Task: estimate the HSE06 result for NbCoPb [F-43m] (on the lattice of NbIrPb).
Answer: magnetic moment per atom 0.00 Bohr magnetons per atom

Q: What does PET-OMAD-S (machine-learned potential) give for PbMg2H6 [P4/mmm]?
A: The C44 is 13.44 GPa, the isotropic Poisson ratio (VRH) is 0.335, the longitudinal sound speed in the polycrystalline material is 4.119 km s⁻¹, the v_t (polycrystal) is 2.051 km s⁻¹ and the θ_D^el is 295.5 K.

Q: What does PBEsol give for BeAl2TeSe3 [P1]?
A: The v_t (polycrystal) is 2.555 km s⁻¹ and the θ_D^el is 294.9 K.

Q: What does HSE06 give for orthorhombic GeS [Pnma]?
A: The calculated energy band gap is 1.73 eV.
When it is measured, the band gap is 1.6 eV.

Task: estimate the GW (G₀W₀@PBEsol) result for Cs3Li3P2 [R-3m] (lattice fixed to that of Cs3Li3As2).
Answer: calculated energy band gap 1.93 eV

Task: estimate the LAK result for La2Au4Zn2GaSn [C222].
Answer: N(E) within ~0.2 eV of E_F 0.515 states/eV per atom

Task: estimate the r2SCAN result for Sc2TeSe3 [P1].
Answer: average volume per atom 26.2 Å³ per atom

Q: What does HSE06 give for Li3InAl2Se6 [I-4]?
A: The maximum phonon frequency at Γ (simulation cell) is 401.2 cm^-1.